Calculations on Ba2ZnAs2 in Ibam (gap: G0W0, wavelength: 589, thickness: 500) with G0W0 from r²SCAN yield a calculated band gap by G0W0 to which the spectrum is moved of 1.40 eV.
Calculations on Sr<sub>2</sub>GeP<sub>4</sub> in I-42d (gap: G0W0, wavelength: 808, thickness: 500) with G0W0 from r²SCAN yield a calculated band gap by G0W0 to which the spectrum is moved of 1.46 eV.
With G0W0 from r²SCAN, we obtain for MgIn<sub>2</sub>Se<sub>4</sub> in R-3m (gap: G0W0, wavelength: 589, thickness: 500) a calculated band gap by G0W0 to which the spectrum is moved of 1.74 eV.